Simulation summary

We ran PBEsol ΔSCF on r²SCAN+rVV10 geometries on a C atom (bonded to 3 H and Al; one of 2 alike) of intact adsorbed AlMe2Cl on clean (100) surface of silicon with p(2×2) ordering of buckled dimers (coverage = 0.85/nm2) (remark: its lab check passed, but had no case like this; partly dissociated, with a bond stretched by over 18%; at best metastable, as a reacted form is lower) and found that its core-level C 1s binding energy (from the vacuum level of the adsorbate-free surface, calibrated to one measured line) is 288.31 eV.